Simulation summary

1. SiMe4 adsorbed on hydroxylated rutile SnO2(110), with 4.7 terminal OH and 4.7 bridging OH per nm², coverage 0.78 × 10¹⁴ cm⁻², molecular state: ωB97M-V//r2SCAN+rVV10 (remark: not checked against measurements; depends on the slab's thickness) adsorption energy (negative if bound) -0.45 eV